SiO2 (amorphous, low density), one N2 molecule, bottleneck geometry for a single cell: centre to nearest atom of the empty glass 2.37 Å, ring composition 8 Si and 8 O, shortest guest–glass separation N···O 2.64 Å by transition-state theory on r2SCAN+rVV10 (remark: not checked against measurements; the glass is a bond-switching model; uncertain by an order of magnitude or more; a real film may be far more permeable) => log10 permeability coefficient (mol m⁻¹ s⁻¹ Pa⁻¹) for that cell at 25 °C, dilute gas -24.0, log10 permeability coefficient (mol m⁻¹ s⁻¹ Pa⁻¹) for that cell at 200 °C, dilute gas -20.7, log10 permeability coefficient (mol m⁻¹ s⁻¹ Pa⁻¹) for that cell at 400 °C, dilute gas -18.9, log10 permeability coefficient (mol m⁻¹ s⁻¹ Pa⁻¹) for that cell at 900 °C, dilute gas -17.0
Si27C18O45H54 supercell representing low-k OSG (SiCOH) with 2 terminal methyls per 3 Si, one CO2 molecule, at the bottleneck in one periodic cell, closest contact 2.27 Å between O of the gas and H of the glass, opening centred 1.95 Å from the nearest atom of the undisturbed structure by transition-state theory on r2SCAN+rVV10 (remark: not checked against measurements; the glass is a bond-switching model; uncertain by an order of magnitude or more; a real film may be far more permeable) => log10 permeability coefficient (mol m⁻¹ s⁻¹ Pa⁻¹) for that cell at 25 °C, dilute gas -13.6, log10 permeability coefficient (mol m⁻¹ s⁻¹ Pa⁻¹) for that cell at 200 °C, dilute gas -13.9, log10 permeability coefficient (mol m⁻¹ s⁻¹ Pa⁻¹) for that cell at 400 °C, dilute gas -14.0